crystal; symmetry; system; method; remark; energy relative to the R-3 structure [meV/atom]
CdSnO3; Pnma; -; SevenNet-0 (machine-learned potential); -; 21.25
cyclododecasulfur (S); -; -; PET-OMAD-S+D3(BJ) (machine-learned potential); -; 10.25
perovskite FeO₃Ti; Pnma, no. 62; -; DFT (PBE); doubtful: it includes the strain energy of another functional's geometry; 100.3
C; Fd-3m, no. 227; -; DFT-LDA; -; -836.3
ferroelectric LiNbO3; R3c; started as R3c; vdW-DF-cx; -; -17.11
FOV; P2₁/c, no. 14; -; DFT (PBE); doubtful: it includes the strain energy of another functional's geometry; -30.46
O₃ScY; R-3c, no. 167; -; MACE-MPA-0 (machine-learned potential); -; 65.76
Ba2LaSbO6; C2/m; -; r2SCAN meta-GGA; -; -0.02